ScNbO2 (R-3m, rhombohedral) by rSCAN -> D(E) averaged from about 0.2 eV below to about 0.2 eV above EF 0.337 states/eV per atom, average vF 5.901 10⁵ m/s
Al2PAs (P3m1, trigonal), under biaxial strain of +1% in the (0001) plane by GGA-PBE -> V/N 22 Å³/atom
WMo5N6 (P-3m1) by GGA-PBE -> V/N 10 Å³/atom
Mg6SeSTe4 (P3, trigonal) by SevenNet-l3i5 (machine-learned potential) (remark: without LO-TO splitting) -> highest Γ-point phonon frequency 305 cm⁻¹
LaPrV2O6 (P4/mmm) by r²SCAN (remark: doubtful) -> total magnetic moment per atom 0.6 μB per atom
GaInN2 (P4/mmm), on the lattice of ScInN2 by PET-OMat-S (machine-learned potential) -> Voigt–Reuss–Hill shear modulus 87.38 GPa, aggregate Young's modulus Y (VRH) 214.3 GPa, C11 293.8 GPa, C12 8.12 GPa, C13 98.65 GPa, C33 177.2 GPa
cuprite Cu2O by HSEsol -> calculated minimum direct band gap 2.040 eV; vs experiment: band gap 2.0 eV (cuprite)
OsRu3As8 (C2/m, monoclinic), in the OsRu3P8 lattice by GLLB-SC -> calculated minimum direct band gap 1.207 eV
Pb3PSb (P3m1), at 2 GPa by PBE+D3(BJ) -> D(E) averaged from about 0.2 eV below to about 0.2 eV above EF 0.277 states/eV per atom
Ta2CrMoP4 (Pm, monoclinic) by GGA-PBE (remark: doubtful) -> V/N 15 Å³/atom
TiTa2NbN4 (R3m, rhombohedral) by LDA -> D(E) averaged from about 0.2 eV below to about 0.2 eV above EF 0.435 states/eV per atom
Mn3Fe9Co4 (Pmmm), -0.75% uniaxial strain along [001] by MEAM (force field) -> V/N 12 Å³/atom
tetragonal YC2 by r²SCAN -> D(E) averaged from about 0.2 eV below to about 0.2 eV above EF 0.242 states/eV per atom, average vF 9.665 10⁵ m/s
LaBiGa2O6 (R3, rhombohedral) by BLYP (remark: without LO-TO splitting) -> highest Γ-point phonon frequency 603 cm⁻¹
In3Ga3Al2As8 (P3m1, trigonal) by GGA-PBE -> crystal density 4.843 g/cm^3, ⟨dNN⟩ 2.531 Å, a 4.167 Å, c lattice constant 27.53 Å, As-site bond length averaged over the 4 nearest neighbours 2.563 Å
MoReS2Te2 (P-6m2, hexagonal) by LDA -> heat of formation -0.4 eV/atom
SnGeSi2O8 (Immm, orthorhombic), +4.5% [001]/[100] shear strain by MACE-MPA-0 (machine-learned potential) -> strain energy 6.347 meV/atom, tangential stress 4.713 GPa
HfZrSiO6 (P3m1, trigonal) by SevenNet-0 (machine-learned potential) (remark: without LO-TO splitting) -> highest Γ-point phonon frequency 740 cm⁻¹
Ta2Mo2Ge3Si5 (Amm2, orthorhombic) by MACE-MPA-0 (machine-learned potential) -> B0 195 GPa
NbSiC2 (P3m1, trigonal), uniaxially strained by +1.5% along [1-100] by GGA-PBE -> D(E) averaged from about 0.2 eV below to about 0.2 eV above EF 0.223 states/eV per atom
Sr2ScNbO6 (I4/m, tetragonal), uniaxially strained by +3% along [100], zero transverse strain by WC -> strain energy 9.057 meV/atom, uniaxial tensile stress (negative in compression) 7.255 GPa
Cs2Pb2Cl3Br3 (P-4m2, tetragonal) by PBEsol+D3 (remark: doubtful: it includes the strain energy of another functional's geometry) -> heat of formation -1.6 eV/atom
CaCu5-type SrCu5 by GGA-PBEsol -> lowest ω_opt(Γ) (< 0 if imaginary) 83.27 cm⁻¹
TaNiIn2 (I4/mmm) by SevenNet-l3i5 (machine-learned potential) (remark: without LO-TO splitting) -> highest Γ-point phonon frequency 172 cm⁻¹